Calculated properties

When CuCdAlTe3 (Cm, #8) is calculated with HSE06+D3, the average volume per atom is 28.5 A^3/atom. When Al4GeO8 (P21/c) is calculated with HSE06, the average volume per atom is 8.6 A^3/atom.